First-principles data

When CsAuSn2 (space group Cmcm) is calculated with r²SCAN, the energy of formation is -0.34 eV per atom.
We ran r²SCAN on Sn₂SrS₃ (space group I4/mmm, No. 139) and found that its net moment is 0.00 μB per atom.
When zinc-doped GaAs with a dopant concentration of 10^18.1 cm⁻³, annealed at 400 °C after growth at 520 °C, an anion share of 0.6 and a hydrogen partial pressure of 10^−1 bar is calculated with HSE (33% exact exchange) defect energies in mass action, the log10 of the holes per cm³ is 18.03 and the supersaturation is -0.411 eV.
We ran r²SCAN on Al₄CoLa (space group Pmma, No. 51) and found that its net moment is 0.00 μB per atom.
When GaP:Zn (20% GaAs, [Zn] = 10^19.3 cm⁻³, growth temperature 1000 °C, anion share 0.48) is calculated with HSE (33% exact exchange) with charged-cell correction, the acceptor level is 0.0427 eV.
We ran r2SCAN+rVV10 on the (10-14) surface of Ba3PdO (space group R-3c) and found that its surface energy is 0.48 J/m².
When the Pd₂ThGe₂(103) surface (space group I4/mmm, No. 139) is calculated with PET-MAD, the transition-state energy for splitting H2 by a learned potential, which relaxed the structures is 0.29 eV, the adsorption energy of whole H2 by a learned potential, which relaxed the structures is -0.05 eV and the energy of H2's fragments side by side by a learned potential, which relaxed the structures is 0.21 eV.
We ran HSE on GaInSe₃ (space group P3̄m1, No. 164) and found that its theoretical band gap is 0.76 eV.